Formula, Space group, Case, Functional, Result
BaZrCo2, "P4/mmm, tetragonal", -, HSE12s, electronic density of states near the Fermi level (within about 0.2 eV) 0.740 states/eV per atom; near-E_F spin polarization 9.72 %; largest atomic spin magnetic moment 1.900 μB
YCo2Ag, "P4/mmm, tetragonal", in the unit cell of ScCo2Ag, WC, electronic density of states near the Fermi level (within about 0.2 eV) 0.983 states/eV per atom; ⟨v_F⟩ 2.515 10⁵ m/s; near-E_F spin polarization -82.51 %; largest atomic spin magnetic moment 0.898 μB
InGa3BBi5, "R3m, rhombohedral", -, HSE06, electronic density of states near the Fermi level (within about 0.2 eV) 0.084 states/eV per atom
WV3N4, "Pmm2, orthorhombic", -, LDA+SOC, electronic density of states near the Fermi level (within about 0.2 eV) 0.332 states/eV per atom
Mg3AlN3, "P4/mmm, tetragonal", -, HSE06, electronic density of states near the Fermi level (within about 0.2 eV) 0.204 states/eV per atom; elastic stiffness coefficient c11 204.0 GPa; elastic stiffness coefficient c12 65.52 GPa; elastic stiffness coefficient c13 48.94 GPa; elastic stiffness coefficient c33 270.5 GPa; elastic stiffness coefficient c44 -33.24 GPa
In4SnSb, "P4/mmm, tetragonal", -, r²SCAN+SOC, electronic density of states near the Fermi level (within about 0.2 eV) 0.488 states/eV per atom
LiTiTe2, "P-3m1, trigonal", -, r²SCAN, electronic density of states near the Fermi level (within about 0.2 eV) 0.477 states/eV per atom; ⟨v_F⟩ 1.542 10⁵ m/s; near-E_F spin polarization 97.92 %; largest atomic spin magnetic moment 0.996 μB
Au2CdPbS2Se2, "Fmm2, orthorhombic", in the unit cell of Ag2CdPbS2Se2, vdW-DF3-opt1, electronic density of states near the Fermi level (within about 0.2 eV) 0.450 states/eV per atom
V4CuGa, Cmmm, -, OFR2, electronic density of states near the Fermi level (within about 0.2 eV) 1.345 states/eV per atom
Sc3ZnS, "Pm-3m, cubic", -, TASK, electronic density of states near the Fermi level (within about 0.2 eV) 0.370 states/eV per atom
SrPd2In, "P63/mmc, hexagonal", +0.5% strain applied along the [11-20] axis, HSEsol, electronic density of states near the Fermi level (within about 0.2 eV) 0.368 states/eV per atom; strain energy E_s 0.245 meV/atom; uniaxial tensile stress (negative in compression) 0.679 GPa
delta-WN, P-6m2, +1.5% shear strain between [0001] and [1-100], HISS, electronic density of states near the Fermi level (within about 0.2 eV) 0.418 states/eV per atom; ⟨v_F⟩ 8.546 10⁵ m/s; strain energy E_s 1.033 meV/atom; τ 2.164 GPa